First-principles data

Formula  Symmetry  Theory  Calculated VBM–CBM gap [eV]
KLi2As  R-3m, No. 166  HSE06  1.13